With DFT-r2SCAN, we obtain for FeCu4LiO8 (R3m) a heat of formation of -0.98 eV atom⁻¹.

Calculations on MnCu4S4 (I-42m) with DFT-r2SCAN yield a heat of formation of -0.45 eV atom⁻¹.

With DFT-r2SCAN, we obtain for Ba3SiO2 (P-42m) a heat of formation of -2.03 eV atom⁻¹.

Calculations on CoFeHf2Sb2 (I-42d) with DFT-PBE yield a heat of formation of -0.52 eV atom⁻¹.

Calculations on Ag2GeTe3 (Cc) with DFT-r2SCAN yield a heat of formation of -0.09 eV atom⁻¹.

With DFT-r2SCAN, we obtain for Rh5CoMg2B2 (P4/mbm) a heat of formation of -0.51 eV atom⁻¹.

Calculations on Au3Gd (Pm-3m) with DFT-r2SCAN yield a heat of formation of -0.53 eV atom⁻¹.

Calculations on AlICl6 (C2/m) with r2SCAN+D4 yield a heat of formation of -1.06 eV atom⁻¹.

Calculations on Cu8B24S13 (P1) with r2SCANh yield a heat of formation of -0.36 eV atom⁻¹.

With DFT-r2SCAN, we obtain for IrRhMn (I4mm) a heat of formation of -0.27 eV atom⁻¹.

With DFT-r2SCAN, we obtain for RuInCa2O6 (C2/m) a heat of formation of -2.20 eV atom⁻¹.

With r2SCAN+rVV10, we obtain for PbO (P-421m) a heat of formation of -1.24 eV atom⁻¹. Measurements on PbO (phase not stated) find a formation enthalpy of -217.86 kJ/mol, or -1.129 eV/atom (298 K).